Task: estimate the r2SCAN+SOC result for yttrium sesquichloride in C2/m, No. 12 (remark: The undoped crystal's own electrons and holes change the coefficient by 10 μV/K or more up to 10¹⁸ per cm³ at 600 K and up to 10²⁰ at 900 K, and the second set's often at heavier doping and lower temperature too. Those values, of which some even have their sign reversed, hang on the gap, and on giving electrons and holes the same relaxation time. r2SCAN usually makes a gap too narrow. HSE06 gives these bands a gap of 1.22 eV).
Answer: intrinsic S at T = 600 K (DOS scattering model) -599 μV K⁻¹ and intrinsic S at T = 900 K (DOS scattering model) -419 μV K⁻¹

Task: estimate the r2SCAN result for Ba2Ag2TeSeF2 in P4mm, No. 99.
Answer: mean energy of the longitudinal polar phonons 24 meV

Task: estimate the r2SCAN result for tin niobate in R3m, No. 160.
Answer: computed minimum vertical band gap in the presence of SOC 2.42 eV

Q: What does r2SCAN+rVV10 give for Ca2CuO2Br2 in I4/mmm, No. 139?
A: The constant-volume specific heat (Cv, 298 K) is 0.461 kJ/(kg K).

Task: estimate the r2SCAN result for Zr3ZnO in Cmcm.
Answer: ħω_p 3.5 eV, rms Fermi velocity √⟨v_F²⟩ 0.36 ×10⁶ m/s, total DOS at the Fermi level (both spins) 0.60 per eV per atom, λ 0.50, transport EPC parameter 0.58 and phonon energy at which the cumulative transport electron-phonon coupling reaches half its total 17 meV

Q: What does r2SCAN+rVV10 give for skippenite (Bi2TeSe2) in R-3m?
A: The square root of the c-axis mean-square displacement (MSD) of Bi at 298 K is 0.131 Å, the rms displacement of Bi perpendicular to c at 298 K is 0.112 Å, the square root of the c-axis mean-square displacement (MSD) of Te at 298 K is 0.110 Å, the rms displacement of Te perpendicular to c at 298 K is 0.103 Å, the square root of the c-axis mean-square displacement (MSD) of Se at 298 K is 0.114 Å and the rms displacement of Se perpendicular to c at 298 K is 0.113 Å.

Task: estimate the r2SCAN result for Mn3Co8Si5 in Pm-3m, No. 221.
Answer: lattice vibrational free energy at 50 K 49 meV per atom, lattice vibrational free energy at 100 K 48 meV per atom, lattice vibrational free energy at 200 K 39 meV per atom, lattice vibrational free energy at 298 K 21 meV per atom, lattice vibrational free energy at 600 K -75 meV per atom and lattice vibrational free energy at 1000 K -261 meV per atom

Task: estimate the r2SCAN+rVV10 result for SrCaSeS in R3m, No. 160.
Answer: ω_max 300 1/cm, maximum ω_LO(Γ) 300 1/cm, ⟨ω_ph⟩ 159 1/cm, Debye temperature from the mean phonon frequency 305 K, widest phononic band gap 0 1/cm and ZPVE 29.6 meV per atom